## tetragonal VNi₃(112)/monoclinic Cu₂GeSe₃(010) contact
r²SCAN+rVV10 with HSE06 band edges results
remark: this method failed a lab check: a barrier's change between two metals on one substrate
Ec − EF at the interface: -0.13 eV
EF − Ev at the interface: 0.61 eV

## hexagonal TaSi₂(101̄1)/tetragonal CdZnTe₂(100) [zincblende (110)] contact
r²SCAN+rVV10 with HSE06 band edges results
remark: this method failed a lab check: a barrier's change between two metals on one substrate
Ec − EF at the interface: 0.47 eV
EF − Ev at the interface: 1.06 eV

## InAlAs₂(110) with a HfN overlayer
r²SCAN with HSE06 band edges results
remark: this method failed a lab check: a barrier's change between two contacts on one III–V crystal; this method failed a lab check: a barrier's change between two nitrides or other such compounds on Si or Ge
Ec − EF at the interface: 0.29 eV
EF − Ev at the interface: 1.07 eV

## Si(111) with an Y₅Si₃ overlayer, with segregated Al
r²SCAN with HSE06 band edges results
remark: this method failed its lab check
Ec − EF at the interface: 0.34 eV
EF − Ev at the interface: 0.78 eV

## P63/mcm Zr5Ge3(0001) on R-3m KYS2(0001)
r²SCAN+rVV10 with HSE06 band edges results
remark: this method failed a lab check: a barrier's change between two metals on one substrate
Ec − EF at the interface: 1.36 eV
EF − Ev at the interface: 1.89 eV

## P63/mmc Os(10-11) on R3m KBrO3(11-20)
r²SCAN+rVV10 with HSE06 band edges results
remark: this method failed a lab check: a barrier's change between two metals on one substrate
Ec − EF at the interface: 2.12 eV
EF − Ev at the interface: 2.66 eV

## Si(111) with a Ca₅Si₃ overlayer, with segregated P
r²SCAN with HSE06 band edges results
remark: this method failed its lab check
Ec − EF at the interface: 0.61 eV
EF − Ev at the interface: 0.51 eV

## tetragonal Nb₅Te₄(110)/rhombohedral LaAlO₃(101̄4) contact
r²SCAN+rVV10 with HSE06 band edges results
remark: this method failed a lab check: a barrier's change between two metals on one substrate
Ec − EF at the interface: 1.24 eV
EF − Ev at the interface: 4.00 eV

## monolayer h-BN on V(110)
r²SCAN+rVV10 with HSE06 band edges results
Ec − EF at the interface: 1.925 eV
EF − Ev at the interface: 3.696 eV

## Pt(111) on NaCl(001) (rock salt structure)
r²SCAN+rVV10 with HSE06 band edges results
Ec − EF at the interface: 3.73 eV

## rhombohedral Ti₈C₅(0001)/double perovskite Ca₃WO₆(001) contact
r²SCAN+rVV10 with HSE06 band edges results
remark: this method failed a lab check: a barrier's change between two metals on one substrate
Ec − EF at the interface: 0.21 eV
EF − Ev at the interface: 4.41 eV

## Y₀.₈Si₀.₂O₁.₁₆N₀.₂₉ on a 4H-SiC substrate
r²SCAN with hybrid band edges results
remark: a learned potential made the glass; this method failed a lab check: barrier for electrons
conduction band offset (CBO, Y₀.₈Si₀.₂O₁.₁₆N₀.₂₉ minus 4H-SiC): 0.496 eV

## 3C-SiC(100) with a TiCu₂Al overlayer
r²SCAN with HSE06 band edges results
remark: this method failed its lab check
Ec − EF at the interface: 0.39 eV
EF − Ev at the interface: 1.83 eV

## Si(100) with a Ni₃Si overlayer, with segregated S
r²SCAN with HSE06 band edges results
remark: this method failed its lab check
Ec − EF at the interface: 0.30 eV
EF − Ev at the interface: 0.81 eV

## Sr₀.₉Si₀.₁O₁.₁ on a 4H-SiC substrate
r²SCAN with hybrid band edges results
remark: a learned potential made the glass; this method failed a lab check: barrier for electrons
conduction band offset (CBO, Sr₀.₉Si₀.₁O₁.₁ minus 4H-SiC): -0.176 eV

## 6H-SiC(0001̄) with a NbGa₃ overlayer
r²SCAN with HSE06 band edges results
remark: this method failed its lab check
Ec − EF at the interface: 1.67 eV
EF − Ev at the interface: 1.23 eV

## Sr(111)/SrHfO₃(001)
r²SCAN+rVV10 with HSE06 band edges results
Ec − EF at the interface: 0.85 eV

## GaN(0001̄) with a Pt₃Pb overlayer
r²SCAN with HSE06 band edges results
remark: this method failed its lab check
Ec − EF at the interface: 1.72 eV
EF − Ev at the interface: 1.44 eV

## Ca₀.₈Ta₀.₂O₁.₁₁N₀.₁₂ on a GaN substrate
r²SCAN with hybrid band edges results
remark: a learned potential made the glass; this method failed a lab check: barrier for electrons
conduction band offset (CBO, Ca₀.₈Ta₀.₂O₁.₁₁N₀.₁₂ minus GaN): 1.045 eV

## amorphous Zr0.8Al0.2O1.16N0.5 on GaN
r²SCAN with hybrid band edges results
remark: a learned potential made the glass; this method failed a lab check: barrier for electrons
conduction band offset (CBO, Zr₀.₈Al₀.₂O₁.₁₆N₀.₅ minus GaN): 0.743 eV

## monoclinic NbSb₂(201̄)/cubic GaSb(110) contact
r²SCAN+rVV10 with HSE06 band edges results
remark: this method failed a lab check: a barrier's change between two metals on one substrate
Ec − EF at the interface: 0.52 eV
EF − Ev at the interface: 0.09 eV

## 3C-SiC(100) with a ScNiSi overlayer
r²SCAN with HSE06 band edges results
remark: this method failed its lab check
Ec − EF at the interface: 0.37 eV
EF − Ev at the interface: 1.85 eV

## tetragonal TiAl(110)/rhombohedral NaErS₂(101̄4) contact
r²SCAN+rVV10 with HSE06 band edges results
remark: this method failed a lab check: a barrier's change between two metals on one substrate; 4f levels left out
Ec − EF at the interface: 0.67 eV
EF − Ev at the interface: 2.47 eV

## TaSi2 on BP(110)
r²SCAN with HSE06 band edges results
remark: this method failed a lab check: a barrier's change between two contacts on one III–V crystal; this method failed a lab check: a barrier's change between two nitrides or other such compounds on Si or Ge
Ec − EF at the interface: 1.36 eV
EF − Ev at the interface: 0.59 eV

## perovskite Ti₃AlC(111)/monoclinic InGa₃N₄(010) [wurtzite (11-20)] contact
r²SCAN+rVV10 with HSE06 band edges results
remark: this method failed a lab check: a barrier's change between two metals on one substrate
Ec − EF at the interface: -0.11 eV
EF − Ev at the interface: 2.29 eV

## AlB2-type YSi₂(101̄1)/tetragonal CuGaSe₂(110) contact
r²SCAN+rVV10 with HSE06 band edges results
remark: this method failed a lab check: a barrier's change between two metals on one substrate
Ec − EF at the interface: 0.54 eV
EF − Ev at the interface: 0.82 eV

## S-for-P substitution at the Au/InP interface, Au(001) on InP(001), incorporated dose: 1.43x10^14 at/cm2
r²SCAN results
remark: a lone dopant may differ; an idealized interface; this method failed its lab check on Si and Ge
Schottky barrier height for electrons: 0.05 eV
φB,p: 0.98 eV

## P6/mmm TiB2(0001) on Fd-3m MgSc2S4(100)
r²SCAN+rVV10 with HSE06 band edges results
remark: this method failed a lab check: a barrier's change between two metals on one substrate
Ec − EF at the interface: 0.23 eV
EF − Ev at the interface: 2.38 eV

## Si(110) with a Mg overlayer
r²SCAN with HSE06 band edges results
Ec − EF at the interface: 0.48 eV
EF − Ev at the interface: 0.64 eV
observed: Mg on Si: Schottky barrier for electrons 0.6 eV (300 K, n-type; average where reported values spread), Schottky barrier for holes 0.56 eV (single crystal, (111) face, p-type, C-V)

## InAs(100) with an Ag overlayer
r²SCAN with HSE06 band edges results
remark: this method failed a lab check: a barrier's change between two contacts on one III–V crystal; this method failed a lab check: a barrier's change between two nitrides or other such compounds on Si or Ge
Ec − EF at the interface: -0.36 eV
EF − Ev at the interface: 0.61 eV

## O-for-P substitution at the Au/InP interface, Au(001) on InP(001), incorporated dose: 1.43x10^14 at/cm2
r²SCAN results
remark: an idealized interface; this method failed its lab check on Si and Ge
Schottky barrier height for electrons: 0.18 eV
φB,p: 0.85 eV

## monolayer MoSSe (Se side down) on Ru(10-10)
r²SCAN+rVV10 with HSE06 band edges results
remark: this method failed a lab check: a barrier's change between two contacts, against spectra
Ec − EF at the interface: 0.933 eV
EF − Ev at the interface: 1.014 eV